Calculated properties

compound; case; theory; remark; result
W at the Σ5 (310)[001] symmetric tilt grain boundary in bcc Mo; substituting for Mo, 3.19 solute atoms per nm²; LAK + Landauer transport; "the same calculation in r2SCAN missed its lab check on pure metals' clean boundaries; the solute hardly binds there; the solute's site lies off the boundary plane; may not be converged"; "increase in resistance-area product over the clean boundary 0.023 fΩ m²; resistance–area product (RA) 0.726 fΩ m²; average electron reflection coefficient 46.2 %; ballistic Landauer conductance per unit area 0.6369 ×10¹⁵ S/m²"
Ti at the Σ13 (320)[001] symmetric tilt grain boundary in fcc Cu; substituting for Cu, 4.34 solute atoms per nm²; r2SCAN + Landauer transport; "this method missed its lab check on pure metals' clean boundaries; may not be converged"; "increase in resistance-area product over the clean boundary 0.557 fΩ m²; resistance–area product (RA) 0.674 fΩ m²; average electron reflection coefficient 44.0 %; ballistic Landauer conductance per unit area 0.6526 ×10¹⁵ S/m²"
O in the asymmetric (10 -9 -1 7)/(5 -11 6 7) boundary of a 22°-misoriented hcp Ru bicrystal; lowest arrangement found, 1.69 solute atoms per nm²; LAK + Landauer transport; "the same calculation in r2SCAN missed its lab check on pure metals' clean boundaries; the solute changed the boundary's structure"; "increase in resistance-area product over the clean boundary 0.066 fΩ m²; resistance–area product (RA) 0.730 fΩ m²; 1 − T̄ for electrons incident from the (10 -9 -1 7) grain (T̄ = mean transmission probability) 53.2 %; 1 − T̄ for electrons incident from the (5 -11 6 7) grain (T̄ = mean transmission probability) 54.3 %; ballistic Landauer conductance per unit area 0.7361 ×10¹⁵ S/m²"